crystal	symmetry	system	theory	remark	result
HfZrO4	Pc	Cr on Hf's site, polar orthorhombic phase, Hf and Zr in alternate (001) planes, charge -1, spin 3/2, about C1 symmetry, nucleus: O with 1 Cr at 2.05 Å, 1 Zr at 2.12 Å and 1 Hf at 2.13 Å, 2.05 Å from the atom with the most spin	DD-PBE0 on HSE06 geometries	-	¹⁷O hyperfine coupling (A$_{xx}$ + A$_{yy}$ + A$_{zz}$)/3 3.04 MHz; axial component of the ¹⁷O hyperfine tensor, (A∥ − A$_{iso}$)/2 1.34 MHz; integrated spin magnetization in the atom's Voronoi volume 0.016 electrons
MgO	-	sodium–gallium defect pair (Na$_{\mathrm{Mg}}$–Ga$_{\mathrm{Mg}}$), charge -1, spin 1/2, about C2v symmetry, nucleus: O with 5 Mg at 2.05 to 2.12 Å and 1 Ga at 2.19 Å, 2.19 Å from the atom with the most spin, mean of 2 alike	HSE06	this charge is never the stable one	¹⁷O hyperfine coupling (A$_{xx}$ + A$_{yy}$ + A$_{zz}$)/3 -122 MHz; axial component of the ¹⁷O hyperfine tensor, (A∥ − A$_{iso}$)/2 -10.6 MHz; e²qQ/h for ¹⁷O -1.06 MHz; EFG asymmetry parameter η 0.02; integrated spin magnetization in the atom's Voronoi volume 0.075 electrons; s contribution to the site's PAW-sphere spin magnetisation 0.013 electrons
cubic Y2O3	Ia-3	Si on Y's site next to a vacancy of O, charge 0, spin 1/2, on the Y site with 6 O at a mean 2.28 Å, about C1 symmetry, nucleus: O with 3 Y at 2.17 to 2.20 Å, 3.36 Å from the atom with the most spin	r2SCAN on HSE06 geometries	this charge is never the stable one; in a test radical the isotropic part was over 25% off the all-electron value	¹⁷O hyperfine coupling (A$_{xx}$ + A$_{yy}$ + A$_{zz}$)/3 -7.52 MHz; axial component of the ¹⁷O hyperfine tensor, (A∥ − A$_{iso}$)/2 -1.81 MHz
rutile TiO2	P42/mnm	W on Ti's site, charge 0, spin 1, about Cs symmetry, nucleus: O with 2 Ti at 1.95 to 2.00 Å and 1 W at 1.99 Å, 4.6 Å from the atom with the most spin, mean of 2 alike	r2SCAN on HSE06 geometries	in a test radical the isotropic part was over 25% off the all-electron value	¹⁷O hyperfine coupling (A$_{xx}$ + A$_{yy}$ + A$_{zz}$)/3 -0.56 MHz; axial component of the ¹⁷O hyperfine tensor, (A∥ − A$_{iso}$)/2 -2.57 MHz
alpha-Al2O3	R-3c	C on Al's site next to F on O's site, charge +3, spin 1/2, about C1 symmetry, nucleus: O with 3 Al at 1.88 to 2.00 Å, with the most spin	PBEsol on HSE06 geometries	-	¹⁷O hyperfine coupling (A$_{xx}$ + A$_{yy}$ + A$_{zz}$)/3 -25.5 MHz; axial component of the ¹⁷O hyperfine tensor, (A∥ − A$_{iso}$)/2 -85.2 MHz; e²qQ/h for ¹⁷O -7.38 MHz; integrated spin magnetization in the atom's Voronoi volume 0.552 electrons
tetragonal rutile SnO$_2$	-	substitutional platinum on the tin site (Pt$_{\mathrm{Sn}}$), charge +1, spin 1/2, about D2h symmetry, nucleus: O with 1 Pt at 2.00 Å and 2 Sn at 2.08 to 2.11 Å, 2.0 Å from the atom with the most spin, mean of 4 alike	PBEsol on HSE06 geometries	-	¹⁷O hyperfine coupling (A$_{xx}$ + A$_{yy}$ + A$_{zz}$)/3 -2.18 MHz; axial component of the ¹⁷O hyperfine tensor, (A∥ − A$_{iso}$)/2 -7.70 MHz; e²qQ/h for ¹⁷O 7.83 MHz; integrated spin magnetization in the atom's Voronoi volume 0.048 electrons
monoclinic HfO$_2$	P2$_1$/c, no. 14	sulfur–carbon defect pair (S$_{\mathrm{O}}$–C$_{\mathrm{O}}$), charge -1, spin 1/2, on the O site with 4 Hf at a mean 2.20 Å and the O site with 3 Hf at a mean 2.08 Å, about C1 symmetry, nucleus: O with 3 Hf at 2.02 to 2.18 Å, 4.25 Å from the atom with the most spin	PBEsol on HSE06 geometries	this charge is never the stable one	¹⁷O hyperfine coupling (A$_{xx}$ + A$_{yy}$ + A$_{zz}$)/3 -4.84 MHz; axial component of the ¹⁷O hyperfine tensor, (A∥ − A$_{iso}$)/2 -2.13 MHz; e²qQ/h for ¹⁷O 0.45 MHz; integrated spin magnetization in the atom's Voronoi volume 0.013 electrons
4H-SiC	P6$_3$mc, no. 186	oxygen–magnesium defect pair (O$_{\mathrm{C}}$–Mg$_{\mathrm{Si}}$), 4H polytype, charge +1, spin 1/2, on the hexagonal site of C and the quasi-cubic site of Si, about C1 symmetry, nucleus: O with 3 Si at 1.91 to 1.92 Å and 1 Mg at 2.09 Å, part of the defect, 3.49 Å from the atom with the most spin	DD-PBE0 on HSE06 geometries	-	¹⁷O hyperfine coupling (A$_{xx}$ + A$_{yy}$ + A$_{zz}$)/3 1.46 MHz; axial component of the ¹⁷O hyperfine tensor, (A∥ − A$_{iso}$)/2 -0.49 MHz; e²qQ/h for ¹⁷O 4.67 MHz; integrated spin magnetization in the atom's Voronoi volume 0.002 electrons
zircon-type HfSiO$_4$	-	substitutional tin on the hafnium site (Sn$_{\mathrm{Hf}}$), charge +1, spin 1/2, about C1 symmetry, nucleus: O with 1 Si at 1.66 Å and 2 Hf at 2.20 to 2.27 Å, 2.35 Å from the atom with the most spin	PBEsol on HSE06 geometries	-	¹⁷O hyperfine coupling (A$_{xx}$ + A$_{yy}$ + A$_{zz}$)/3 -26.7 MHz; axial component of the ¹⁷O hyperfine tensor, (A∥ − A$_{iso}$)/2 -42.2 MHz; e²qQ/h for ¹⁷O 3.11 MHz; integrated spin magnetization in the atom's Voronoi volume 0.268 electrons
monoclinic ZrO$_2$	-	silicon–carbon defect pair (Si$_{\mathrm{Zr}}$–C$_{\mathrm{O}}$), charge +1, spin 1/2, on the O site with 4 Zr at a mean 2.21 Å, about C1 symmetry, nucleus: O with 3 Zr at 2.07 to 2.14 Å, 2.74 Å from the atom with the most spin	r2SCAN on HSE06 geometries	this charge is never the stable one; in a test radical the isotropic part was over 25% off the all-electron value	¹⁷O hyperfine coupling (A$_{xx}$ + A$_{yy}$ + A$_{zz}$)/3 -14.7 MHz; axial component of the ¹⁷O hyperfine tensor, (A∥ − A$_{iso}$)/2 -3.55 MHz
hexagonal La$_2$O$_3$	-	vacancy–nitrogen defect pair (V$_{\mathrm{O}}$–N$_{\mathrm{O}}$), charge 0, spin 1/2, on the O site with 6 La at a mean 2.73 Å and the O site with 4 La at a mean 2.39 Å, about Cs symmetry, nucleus: O with 4 La at 2.30 to 2.45 Å, 2.3 Å from the atom with the most spin	PBEsol on HSE06 geometries	-	¹⁷O hyperfine coupling (A$_{xx}$ + A$_{yy}$ + A$_{zz}$)/3 -4.94 MHz; axial component of the ¹⁷O hyperfine tensor, (A∥ − A$_{iso}$)/2 -0.63 MHz; e²qQ/h for ¹⁷O -0.44 MHz; integrated spin magnetization in the atom's Voronoi volume 0.005 electrons
β-Ga2O3	C2/m	Fe on Ga's site next to Zn on Ga's site, charge 0, spin 2, on the Ga site with 4 O at a mean 1.84 Å and the Ga site with 6 O at a mean 2.00 Å, about C1 symmetry, nucleus: O with 2 Ga at 1.85 to 1.86 Å and 1 Fe at 1.92 Å, 1.92 Å from the atom with the most spin	DD-PBE0 on HSE06 geometries	-	¹⁷O hyperfine coupling (A$_{xx}$ + A$_{yy}$ + A$_{zz}$)/3 -13.4 MHz; axial component of the ¹⁷O hyperfine tensor, (A∥ − A$_{iso}$)/2 1.49 MHz; e²qQ/h for ¹⁷O 6.58 MHz; integrated spin magnetization in the atom's Voronoi volume 0.069 electrons
tetragonal SrTiO$_3$	I4/mcm, no. 140	substitutional molybdenum on the titanium site (Mo$_{\mathrm{Ti}}$), charge 0, spin 1, about C4h symmetry, nucleus: O with 2 Ti at 1.92 to 1.98 Å and 3 Sr at 2.75 to 2.77 Å, 4.37 Å from the atom with the most spin, mean of 8 alike	HSE06	some of the distortion may be the host's own	¹⁷O hyperfine coupling (A$_{xx}$ + A$_{yy}$ + A$_{zz}$)/3 -0.17 MHz; axial component of the ¹⁷O hyperfine tensor, (A∥ − A$_{iso}$)/2 -0.20 MHz; e²qQ/h for ¹⁷O -1.13 MHz; EFG asymmetry parameter η 0.11; integrated spin magnetization in the atom's Voronoi volume 0.003 electrons
α-quartz GeO$_2$	-	fluorine–aluminum defect pair (F$_{\mathrm{O}}$–Al$_{\mathrm{Ge}}$), charge +1, spin 1/2, about C1 symmetry, nucleus: O with 1 Al at 1.69 Å and 1 Ge at 1.73 Å, 2.76 Å from the atom with the most spin	DD-PBE0 on HSE06 geometries	HSE06, which gave the structure, may spread the hole too far	¹⁷O hyperfine coupling (A$_{xx}$ + A$_{yy}$ + A$_{zz}$)/3 -9.73 MHz; axial component of the ¹⁷O hyperfine tensor, (A∥ − A$_{iso}$)/2 -9.75 MHz; e²qQ/h for ¹⁷O -5.68 MHz; integrated spin magnetization in the atom's Voronoi volume 0.054 electrons
Si$_2$N$_2$O	Cmc2$_1$, no. 36	oxygen–carbon defect pair (O$_{\mathrm{N}}$–C$_{\mathrm{N}}$), charge +1, spin 1/2, about C1 symmetry, nucleus: O with 3 Si at 1.76 to 1.80 Å, part of the defect, 2.8 Å from the atom with the most spin	PBEsol on HSE06 geometries	-	¹⁷O hyperfine coupling (A$_{xx}$ + A$_{yy}$ + A$_{zz}$)/3 1.56 MHz; axial component of the ¹⁷O hyperfine tensor, (A∥ − A$_{iso}$)/2 0.15 MHz; e²qQ/h for ¹⁷O 6.10 MHz; integrated spin magnetization in the atom's Voronoi volume 0.000 electrons
bixbyite In2O3	Ia-3	Tc on In's site, charge +2, spin 1, on the In site with 6 O at a mean 2.19 Å, about C2 symmetry, nucleus: O with 1 Tc at 1.90 Å and 3 In at 2.33 to 2.37 Å, 1.9 Å from the atom with the most spin, mean of 2 alike	HSE06	-	¹⁷O hyperfine coupling (A$_{xx}$ + A$_{yy}$ + A$_{zz}$)/3 -1.76 MHz; axial component of the ¹⁷O hyperfine tensor, (A∥ − A$_{iso}$)/2 -5.96 MHz; e²qQ/h for ¹⁷O -5.06 MHz; EFG asymmetry parameter η 0.62; integrated spin magnetization in the atom's Voronoi volume 0.060 electrons; atomic p spin population ρ$_p$ (PAW sphere) 0.028 electrons
low quartz (SiO$_2$)	-	sulfur–hafnium defect pair (S$_{\mathrm{O}}$–Hf$_{\mathrm{Si}}$), charge +1, spin 1/2, about C1 symmetry, nucleus: O with 2 Si at 1.62 Å, 3.25 Å from the atom with the most spin	DD-PBE0 on HSE06 geometries	-	¹⁷O hyperfine coupling (A$_{xx}$ + A$_{yy}$ + A$_{zz}$)/3 -7.16 MHz; axial component of the ¹⁷O hyperfine tensor, (A∥ − A$_{iso}$)/2 -1.82 MHz; e²qQ/h for ¹⁷O -5.48 MHz; integrated spin magnetization in the atom's Voronoi volume 0.015 electrons